{"formula": "BiSb3O8", "sg": "C2", "case": "+3% (001) biaxial strain", "xc": "r2SCAN+D4", "average electronic part of the relative permittivity": 4.926, "long-wavelength refractive index n_∞ averaged over polarisation directions": 2.220}
{"formula": "AgCu", "sg": "Amm2", "xc": "DFT (PBEsol)", "ΔH_f [eV per atom]": 0.39}
{"formula": "MnFeCoSn", "sg": "Pmmm", "xc": "DFT (PBEsol)", "density ρ [g/cc]": 9.102, "mean nearest-neighbour distance [Å]": 2.603, "a-axis lattice constant [Å]": 3.603, "b-axis length [Å]": 3.757, "lattice constant c [Å]": 3.887, "mean bond length between the Fe site and its 14 nearest neighbours [Å]": 2.788}
{"formula": "stannite-type Cu2CdSnS4", "case": "+3.6% strain applied along the [100] axis", "xc": "PET-MAD-S 1.6 (machine-learned potential)", "lowest zone-centre optic mode frequency (negative when imaginary) [cm-1]": 58.39}